Compound; Symmetry; Functional; Remark; Result
DyRuAsO; P4/nmm; r2SCAN; -; "colour CIELAB (L*) 74; colour CIELAB (a*) -5; colour CIELAB (b*) 6; colour CIELAB (C*) 7"
YAg2O4; C2/c; r2SCAN shifted to the HSE06 gap; -; "refractive index at long wavelengths 2.80; electronic permittivity 7.83; refractive index at 589 nm 2.25; birefringence at long wavelengths 0.245; birefringence at 589 nm 1.432; onset of direct absorption at 1 per μm 1.71 eV"
As4Se2S3; C2/c; r2SCAN+rVV10; elastically unstable; density 3.99 g/cm³
MgPd7Sb2; I4/mmm; r2SCAN; -; mean interband ε2 from 800 to 2500 nm 35